First-principles data

Task: estimate the r²SCAN result for Be3CdHg3S7 (R3m) (+0.5% uniaxial strain along [0001]).
Answer: conduction-band effective mass 0.15 m0